We ran PBEsol on monoclinic CsRbTl2Hg2S4 (P2) and found that its V/N is 33 Å³ per atom.

When trigonal LiSrZnF6 (P312) (-0.75% isotropic strain within the (0001) plane) is calculated with r2SCAN, the relative change in the (0001) interplanar spacing is 0.786 %.

When Ga2Al3P4As (Imm2) is calculated with r2SCAN, the lowest Γ-point phonon frequency excluding acoustic modes (imaginary reported as negative) is 81.30 1/cm, the average ε∞ is 8.289 and the n_avg (long-wavelength limit, mean over directions) is 2.879.

We ran r2SCAN on trigonal Sc2InAl3N6 (P3m1) and found that its formation energy from the elements is -1.3 eV atom⁻¹.

When W5MoSi2 (P-4m2) is calculated with PBEsol, the formation energy from the elements is -0.2 eV atom⁻¹.

We ran r2SCAN on CsCd2GaSe4 (I-42m) and found that its highest Gamma-point phonon wavenumber of the calculated cell is 247.5 1/cm.

We ran WC on trigonal Cr2WRh9 (P-3m1) and found that its calculated bandgap is 0.0 eV.

When SrYIr4 (F-43m) is calculated with HSE06, the V/N is 18 Å³ per atom.